Computed values

r2SCAN meta-GGA gives CoRuGa2 (P4/mmm) a C11 of 336 GPa, a C12 of 107 GPa, a C13 of 138 GPa, a C33 of 307 GPa, a C44 of 123 GPa and a C66 of 85.4 GPa.
r2SCAN meta-GGA predicts that AlNaH3BP2O10 (#15) has a C44 of 72.4 GPa, a C55 of 50.7 GPa, a C66 of 63.9 GPa, a C15 of 9.8 GPa, a C25 of -27.2 GPa and a C35 of -20.8 GPa.
r2SCAN meta-GGA predicts that Ru2CaGeN (#63) has a C11 of 170 GPa, a C12 of 132 GPa, a C13 of 116 GPa, a C22 of 314 GPa, a C23 of 126 GPa and a C33 of 254 GPa.
r2SCAN meta-GGA gives Mo2Ti3 (#139) (remark: elastically unstable) a C11 of 221 GPa, a C12 of 116 GPa, a C13 of 124 GPa, a C33 of 179 GPa, a C44 of -10.8 GPa and a C66 of 28.2 GPa.
r2SCAN meta-GGA gives Ga3Au2Mg2 (#12) a C11 of 131 GPa, a C12 of 56.0 GPa, a C13 of 64.1 GPa, a C22 of 144 GPa, a C23 of 74.0 GPa and a C33 of 94.8 GPa.
r2SCAN meta-GGA gives Sn2Ag4La (#136) (remark: elastically unstable) a C11 of 64.8 GPa, a C12 of 103 GPa, a C13 of 59.8 GPa, a C33 of 119 GPa, a C44 of 28.9 GPa and a C66 of 30.3 GPa.
r²SCAN+rVV10 gives OsK2COBr5 (#62) a C44 of 7.0 GPa, a C55 of 5.2 GPa and a C66 of 4.8 GPa.
r2SCAN meta-GGA predicts that W3Nb3Ta2 (#71) has a C11 of 353 GPa, a C12 of 154 GPa, a C13 of 175 GPa, a C22 of 317 GPa, a C23 of 189 GPa and a C33 of 339 GPa.